At the LAK ΔSCF on r²SCAN geometries level, a Ga atom (with a share of the trapped electrons; neighbours O at 1.84, 1.86 and 1.92 Å; nearest metal In at 2.63 Å; 1.71 Å from the defect) at an O vacancy holding one H (charge -1; as H on metal; the missing O was bonded to 2 In, 1 Ga and 1 Zn; nearest metals Zn at 1.7 Å, Ga at 1.7 Å, In at 2.0 Å, In at 2.3 Å and Zn at 3.2 Å) in amorphous phase of InGaZnO4 (3 K/ps quench) (remark: not checked against measurements; a learned potential made the glass; it may ionize in a larger cell; metals trap two of the electrons, and in HSE06 such forms are almost never as stable as charge +1; without the cell's charged background, about 0.2 eV higher per unit of positive charge) shows a ΔBE(Ga 2p) relative to the Ga mean in the defect-free film of -0.56 eV.
At the HSE06 ΔSCF on r²SCAN geometries level, a Ga atom (neighbours O at 1.83, 1.84, 1.85 and 1.86 Å; nearest metal Ga at 3.05 Å; 2.5 Å from the defect) at interstitial H (charge +1; as a hydroxyl; nearest metals Ga at 2.3 Å, Ga at 2.4 Å, Ga at 2.5 Å, Ga at 2.5 Å and Ga at 3.1 Å) in amorphous Ga-Zn oxide (Ga:Zn = 5:1) (remark: not checked against measurements; a learned potential made the glass; without the cell's charged background, about 0.2 eV higher per unit of positive charge) shows a ΔBE(Ga 2p) relative to the Ga mean in the defect-free film of 0.37 eV.
According to LAK ΔSCF on r²SCAN geometries, a Ga atom (neighbours O at 1.84, 1.85, 1.86 and 1.89 Å; nearest metal Ga at 2.97 Å; 2.32 Å from the defect) at interstitial H (charge +1; as a hydroxyl; nearest metals Ga at 2.3 Å, Zn at 2.6 Å, Ga at 2.9 Å, In at 3.1 Å and Ga at 3.2 Å) in amorphous multicomponent oxide with In, Ga and Zn cations in a mole ratio of 2:2:1 (remark: not checked against measurements; a learned potential made the glass; includes a lasting rearrangement of the glass; without the cell's charged background, about 0.2 eV higher per unit of positive charge) has a ΔBE(Ga 2p) relative to the Ga mean in the defect-free film of 0.43 eV.
At the HSE06 ΔSCF level, a Ga atom (bonded to 3 N at 1.96 to 2.00 Å; 1.9 Å from the defect's centre; 1.6 Å into the GaN from the interface at the N face (000-1) of GaN) at an N vacancy (charge 0; spin moment 1 μB; 0.9 Å into the GaN from the interface at the N face (000-1) of GaN) in a stack of fully strained Al0.25Ga0.75N on (0001) GaN (remark: atoms' shifts narrowly missed their lab check; one small model of the interface; the alloy is an ordered stand-in; the mean of any spin-split line) shows a change in the same atom's Ga 2p binding energy on introducing the defect of -0.27 eV.
According to HSE06 ΔSCF on r²SCAN geometries, the Vac(Ga) defect in beta-Ga2O3 (space group C2/m, no. 12) (charge -3, on the Ga site with 4 O at 1.84 to 1.87 Å, atom: Ga with 6 O at 1.94 to 2.01 Å, part of the defect) (remark: such values missed their lab check, which had only other elements) has a Ga 2p core-level shift with respect to the site-averaged pristine bulk value of -1.88 eV.
At the LAK ΔSCF on r²SCAN geometries level, a Ga atom (with a share of the trapped electrons; neighbours O at 1.90, 1.90, 2.02 and 2.18 Å; nearest metal In at 2.65 Å; 1.71 Å from the defect) at an O vacancy holding one H (charge -1; as H on metal; the missing O was bonded to 1 In and 2 Ga; nearest metals In at 1.5 Å, Ga at 1.7 Å, Ga at 2.7 Å, Ga at 3.5 Å and In at 3.7 Å) in In-Ga-O in the amorphous phase (In:Ga at. ratio 1:1) (remark: not checked against measurements; a learned potential made the glass; metals trap two of the electrons, and in HSE06 such forms are almost never as stable as charge +1; without the cell's charged background, about 0.2 eV higher per unit of positive charge) shows a ΔBE(Ga 2p) relative to the Ga mean in the defect-free film of -0.36 eV.
According to r²SCAN ΔSCF, a Ga atom (with a share of the trapped electrons; neighbours O at 1.82, 1.84 and 1.90 Å; nearest metal In at 2.90 Å; 1.59 Å from the defect) at an O vacancy (charge 0; the missing O was bonded to 2 In and 1 Ga; nearest metals Ga at 1.6 Å, In at 1.8 Å, In at 1.9 Å, In at 3.1 Å and Ga at 3.3 Å) in amorphous multicomponent oxide with In, Ga and Zn cations in a mole ratio of 4:2:3 (remark: not checked against measurements; a learned potential made the glass) has a ΔBE(Ga 2p) relative to the Ga mean in the defect-free film of -0.06 eV.
At the r²SCAN ΔSCF level, a Ga atom (neighbours O at 1.88, 1.90, 1.92 and 1.96 Å; H at 1.79 Å; nearest metal In at 3.11 Å; 1.79 Å from the defect) at an O vacancy holding one H (charge +1; as H on metal; the missing O was bonded to 2 In, 1 Ga and 1 Zn; nearest metals Ga at 2.0 Å, Zn at 2.2 Å, In at 2.4 Å, In at 2.6 Å and In at 2.8 Å) in amorphous multicomponent oxide with In, Ga and Zn cations in a mole ratio of 4:1:1 (remark: not checked against measurements; a learned potential made the glass; without the cell's charged background, about 0.2 eV higher per unit of positive charge) shows a ΔBE(Ga 2p) relative to the Ga mean in the defect-free film of -0.01 eV.
At the PBEsol ΔSCF on r²SCAN geometries level, the O(As) defect in ZB GaAs (charge +1, atom: Ga with 1 O at 2.02 Å and 3 As at 2.45 to 2.51 Å, 2.0 Å from the defect) (remark: such values missed their lab check, which had only other elements; one k-point can split like atoms by about 0.3 eV) shows a Ga 2p XPS chemical shift relative to the defect-free host of 0.55 eV.
According to LAK ΔSCF on r²SCAN geometries, a Ga atom (with a share of the trapped electrons; neighbours O at 1.85, 1.93 and 1.94 Å; nearest metal In at 2.71 Å; 1.51 Å from the defect) at an O vacancy (charge 0; the missing O was bonded to 1 In and 2 Ga; nearest metals Ga at 1.5 Å, In at 1.9 Å, Ga at 2.4 Å, Ga at 2.7 Å and Ga at 3.5 Å) in In-Ga-O in the amorphous phase (In:Ga at. ratio 3:1) (remark: not checked against measurements; a learned potential made the glass) has a ΔBE(Ga 2p) relative to the Ga mean in the defect-free film of -0.67 eV.
At the LAK ΔSCF on r²SCAN geometries level, a Ga atom (neighbours O at 1.77, 1.84 and 1.88 Å; H at 1.65 Å; nearest metal Zn at 2.66 Å; 1.65 Å from the defect) at an O vacancy holding two H (charge 0; as two H on metals; the missing O was bonded to 2 Ga and 2 Zn; nearest metals Ga at 1.9 Å, Zn at 2.3 Å, Zn at 2.7 Å, Zn at 3.0 Å and Ga at 3.0 Å) in Ga-Zn-O in the amorphous phase (Ga:Zn at. ratio 1:1) (remark: not checked against measurements; a learned potential made the glass) shows a ΔBE(Ga 2p) relative to the Ga mean in the defect-free film of -0.50 eV.
According to LAK ΔSCF on r²SCAN geometries, a Ga atom (with a share of the trapped electrons; neighbours O at 1.91, 1.92 and 1.95 Å; nearest metal Zn at 2.37 Å; 2.94 Å from the defect) at interstitial H (charge -1; as a hydroxyl; nearest metals Ga at 2.3 Å, Zn at 2.5 Å, Ga at 2.8 Å, Zn at 2.8 Å and Ga at 2.9 Å) in amorphous multicomponent oxide with In, Ga and Zn cations in a mole ratio of 1:3:2 (remark: not checked against measurements; a learned potential made the glass; metals trap two of the electrons, and in HSE06 such forms are almost never as stable as charge +1; without the cell's charged background, about 0.2 eV higher per unit of positive charge) has a ΔBE(Ga 2p) relative to the Ga mean in the defect-free film of -0.87 eV.
At the PBEsol ΔSCF on HSE06 geometries level, a Ga atom (bonded to 4 O at 1.85 to 2.00 Å; 1.8 Å from the defect's centre; 0.8 Å into the amorphous Al2O3 from the interface) at an O vacancy with added 2 H (charge +4; 0.7 Å into the amorphous InGa3Zn2O8 from the interface) in a stack of a-Al2O3-coated a-InGa3Zn2O8 (remark: atoms' shifts narrowly missed their lab check; one small model of the interface; includes a wider rearrangement of the stack; the passivant doesn't stay bonded at the defect) shows a change in the same atom's Ga 2p binding energy on introducing the defect of 1.10 eV, an initial-state Ga 2p binding energy shift relative to the same atom in the defect-free structure of 1.18 eV and a final-state relaxation contribution to the Ga 2p BE shift vs. the same atom with no defect of -0.08 eV.
According to HSE06 ΔSCF on r²SCAN geometries, a Ga atom (neighbours O at 1.80, 1.84 and 1.86 Å; H at 1.60 Å; nearest metal In at 2.83 Å; 1.6 Å from the defect) at an O vacancy holding one H (charge +1; as H on metal; the missing O was bonded to 2 Ga and 1 Zn; nearest metals Ga at 1.7 Å, Ga at 1.9 Å, Zn at 2.0 Å, In at 3.2 Å and Zn at 3.4 Å) in amorphous multicomponent oxide with In, Ga and Zn cations in a mole ratio of 1:1:2 (remark: not checked against measurements; a learned potential made the glass; without the cell's charged background, about 0.2 eV higher per unit of positive charge) has a ΔBE(Ga 2p) relative to the Ga mean in the defect-free film of 0.18 eV.
At the LAK ΔSCF on r²SCAN geometries level, a Ga atom (neighbours O at 1.89, 1.93, 1.94, 1.97 and 2.22 Å; nearest metal In at 2.99 Å; 2.28 Å from the defect) at interstitial H (charge +1; as a hydroxyl; nearest metals Ga at 2.3 Å, In at 2.5 Å, In at 2.5 Å, Ga at 2.7 Å and Ga at 2.9 Å) in amorphous In-Ga oxide (In:Ga = 1:2) (remark: not checked against measurements; a learned potential made the glass; without the cell's charged background, about 0.2 eV higher per unit of positive charge) shows a ΔBE(Ga 2p) relative to the Ga mean in the defect-free film of 0.41 eV.
At the HSE06 ΔSCF on r²SCAN geometries level, a Ga atom (neighbours O at 1.85, 1.87, 1.93, 1.97 and 2.02 Å; nearest metal Ga at 2.99 Å) in amorphous multicomponent oxide with In, Ga and Zn cations in a mole ratio of 2:1:1 (defect-free, melt-quenched sample 2) (remark: not checked against measurements; a learned potential made the glass) shows a ΔBE(Ga 2p) relative to the Ga mean in the defect-free film of -0.14 eV.
At the HSE06 ΔSCF on r²SCAN geometries level, a Ga atom (with a share of the trapped electrons; neighbours O at 1.89, 1.97 and 1.99 Å; nearest metal Zn at 2.37 Å; 2.51 Å from the defect) at interstitial H (charge -1; as a hydroxyl; nearest metals Ga at 2.4 Å, Ga at 2.4 Å, Ga at 2.4 Å, Ga at 2.5 Å and Ga at 2.8 Å) in amorphous multicomponent oxide with In, Ga and Zn cations in a mole ratio of 1:4:1 (remark: not checked against measurements; a learned potential made the glass; it may ionize in a larger cell; metals trap two of the electrons, and in HSE06 such forms are almost never as stable as charge +1; without the cell's charged background, about 0.2 eV higher per unit of positive charge) shows a ΔBE(Ga 2p) relative to the Ga mean in the defect-free film of -0.90 eV.
At the HSE06 ΔSCF level, a Ga atom (bonded to 2 O at 1.85 to 1.95 Å and 2 As at 2.46 to 2.48 Å; 0.5 Å into the GaAs from the interface) in a stack of Al2O3 on Ga-terminated GaAs(001) (remark: atoms' shifts narrowly missed their lab check; one small model of the interface) shows a gallium 2p binding energy minus its average over the interior of the GaAs of 0.43 eV.
At the r²SCAN ΔSCF level, the O(i) defect in hexagonal GaN (charge 0, atom: Ga with 1 O at 1.81 Å and 3 N at 1.91 to 1.94 Å, 1.8 Å from the defect) (remark: such values missed their lab check, which had only other elements) shows a Ga 2p XPS chemical shift relative to the defect-free host of 0.03 eV, an initial-state term of ΔEB(Ga 2p) (defective minus perfect crystal) of 0.00 eV and a screening contribution to the Ga 2p binding-energy shift with respect to the pristine crystal of 0.03 eV.
At the HSE06 ΔSCF on r²SCAN geometries level, a Ga atom (neighbours O at 1.81, 1.81 and 1.84 Å; H at 1.73 Å; nearest metal Zn at 2.72 Å; 1.73 Å from the defect) at an O vacancy holding two H (charge 0; as two H on metals; the missing O was bonded to 1 Ga and 2 Zn; nearest metals Zn at 1.8 Å, Zn at 1.9 Å, Ga at 2.4 Å, Zn at 3.3 Å and Ga at 3.3 Å) in amorphous multicomponent oxide with In, Ga and Zn cations in a mole ratio of 1:1:4 (remark: not checked against measurements; a learned potential made the glass) shows a ΔBE(Ga 2p) relative to the Ga mean in the defect-free film of 0.50 eV.
At the PBEsol ΔSCF on HSE06 geometries level, a Ga atom (bonded to 4 As at 2.49 to 2.83 Å; 2.5 Å from the defect's centre; 2.5 Å into the In0.5Ga0.5As from the interface) at an As dangling bond (backed by one As, one Ga and one In) (charge -1; 1.0 Å into the In0.5Ga0.5As from the interface) in a stack of As-terminated In0.5Ga0.5As(001)/Al2O3 heterostructure (remark: atoms' shifts narrowly missed their lab check; one small model of the interface; the alloy is an ordered stand-in) shows a change in the same atom's Ga 2p binding energy on introducing the defect of -0.38 eV, an initial-state Ga 2p binding energy shift relative to the same atom in the defect-free structure of -0.40 eV and a final-state relaxation contribution to the Ga 2p BE shift vs. the same atom with no defect of 0.02 eV.
At the HSE06 ΔSCF on r²SCAN geometries level, a Ga atom (neighbours O at 1.84, 1.88 and 1.89 Å; H at 1.64 Å; nearest metal Zn at 3.08 Å; 1.64 Å from the defect) at an O vacancy holding one H (charge +1; as H on metal; the missing O was bonded to 1 In, 1 Ga and 1 Zn; nearest metals Ga at 1.8 Å, Zn at 2.0 Å, In at 2.5 Å, Zn at 3.3 Å and In at 3.8 Å) in amorphous multicomponent oxide with In, Ga and Zn cations in a mole ratio of 5:1:6 (remark: not checked against measurements; a learned potential made the glass; without the cell's charged background, about 0.2 eV higher per unit of positive charge) shows a ΔBE(Ga 2p) relative to the Ga mean in the defect-free film of 0.54 eV.
At the LAK ΔSCF on r²SCAN geometries level, a Ga atom (with a share of the trapped electrons; neighbours O at 1.91, 1.96 and 1.99 Å; nearest metal Ga at 2.54 Å; 1.62 Å from the defect) at an O vacancy (charge 0; the missing O was bonded to 1 In and 2 Ga; nearest metals Ga at 1.6 Å, Ga at 1.6 Å, In at 2.7 Å, Ga at 3.2 Å and Zn at 3.3 Å) in amorphous multicomponent oxide with In, Ga and Zn cations in a mole ratio of 2:1:2 (remark: not checked against measurements; a learned potential made the glass) shows a ΔBE(Ga 2p) relative to the Ga mean in the defect-free film of 0.13 eV.
According to HSE06 ΔSCF, a Ga atom (bonded to 4 O at 1.83 to 1.95 Å; 2.5 Å from the defect's centre; 5.1 Å into the amorphous InGa3Zn2O8 from the interface) at an O vacancy (charge 0; 4.1 Å into the amorphous InGa3Zn2O8 from the interface) in a stack of a-HfO2-coated a-InGa3Zn2O8 (remark: atoms' shifts narrowly missed their lab check; one small model of the interface; includes a wider rearrangement of the stack) has a change in the same atom's Ga 2p binding energy on introducing the defect of 0.14 eV.